Al8SbAs7 in F-43m, Zr_Al, an ordered alloy, on the 16e site with 4 As neighbours at a mean 2.48 Å by r2SCAN → distance between Zr and its nearest neighbor As in the +1 charge state 2.62 Å, off-center displacement of Zr (charge state +1) 0.07 Å, distance between Zr and its nearest neighbor As in the 0 charge state 2.63 Å, off-center displacement of Zr (charge state 0) 0.04 Å
antipolar orthorhombic (Pbca) Hf0.5Zr0.5O2 with Sr on 6.25% of the cation sites and Ta on 12.5% of the cation sites, stress-free, one quasi-random Hf13Zr13Ta4Sr2O64 cell by HSE06 on r2SCAN+rVV10 geometries (remark: not checked against measurements) → total energy difference with respect to the polar Pca2_1 polymorph -6.4 meV per formula unit
Ti5Si3 in P63/mcm, Os on Si's site by PBEsol on r2SCAN geometries (remark: not checked against measurements) → defect formation energy of dissolved Os, chemical potentials fixed by bulk Os and bulk Si 2.03 eV
short-circuited metal-insulator-metal stack (metal: Pt(111), insulator: wurtzite Al0.67Sc0.33N(0001)), 8 cation planes thick, ordered alloy with zigzag chains of the rarer cation, fcc Pt strained to fit the film, abrupt single-domain model, with 1 N removed and 1 O added for each outermost cation at its top interface, polarized away from the top interface by LDA on r2SCAN+rVV10 geometries (remark: not checked against measurements) → electron barrier shift ΔΦ_e at the upper interface (nonstoichiometric minus stoichiometric) -0.04 eV
Si2N2O, recoiling Si atom, sinoite structure, axes c < b < a, bonded to 3 N and 1 O, 200-atom cell at 0 K, kicked along [0.15 0.22 -1], 48° from pointing at a bonded neighbour, on a line that passes 0.8 Å from the N atom 3.1 Å ahead by r2SCAN molecular dynamics → maximum excursion d_max of the primary knock-on atom (PKA) following a recoil of 35.7 eV 1.94 Å, maximum excursion d_max of the primary knock-on atom (PKA) following a recoil of 42.8 eV 2.07 Å, maximum excursion d_max of the primary knock-on atom (PKA) following a recoil of 51.4 eV 2.24 Å, maximum excursion d_max of the primary knock-on atom (PKA) following a recoil of 56.3 eV 2.39 Å, maximum excursion d_max of the primary knock-on atom (PKA) following a recoil of 61.6 eV 2.57 Å
Aurivillius-phase SrBi2Ta2O9 in Cmc21, Be_Bi, in the growth that favours it most, with chemical potentials relative to the elements of -4.85 eV for Be and -1.73 eV for Bi by r2SCAN with HSE06 band edges (remark: not checked against measurements) → formation energy (charge +3, Fermi level at VBM) -0.46 eV, formation energy (charge +2, Fermi level at VBM) 0.67 eV, formation energy (charge +1, Fermi level at VBM) 1.91 eV, formation energy (charge -1, Fermi level at VBM) 3.95 eV, defect formation enthalpy with the Fermi energy at midgap 2.07 eV
hydroxylated α-Al2O3(0001) (15.3 bridging OH/nm²), band of the Ru-C stretch of C bonded to three C and Ru (mixed with the antisymmetric Ru-C stretch of CH bonded to two C and Ru; one mode per cell) at the reacting site after the step O-H* + Ru(EtCp)2 → O-Ru(EtCp)* + EtCpH, 1.4 nm² cell by r2SCAN+rVV10 (remark: not checked against measurements; the product may have lower forms) → out-of-plane IR intensity per cell 0.1 km/mol
InGaZnO4 (amorphous, quench rate = 3 K/ps), defect-free by r2SCAN (remark: such values missed their lab check; a learned potential made the glass) → mean size of the quadrupole coupling C_Q of ⁶⁷Zn, highest of 8 quenched samples 24.0 MHz, 1σ variation of the mean ⁶⁷Zn C_Q magnitude across 8 quenched samples 1.1 MHz, average magnitude of the ⁷¹Ga quadrupole coupling constant C_Q, mean of 8 quenched samples 15.8 MHz, gallium-71 mean absolute C_Q (min of 8 quenched samples) 14.6 MHz, gallium-71 mean absolute C_Q (max of 8 quenched samples) 17.6 MHz, 1σ scatter of the mean quadrupole coupling constant magnitude C_Q of ⁷¹Ga over 8 quenched samples 0.9 MHz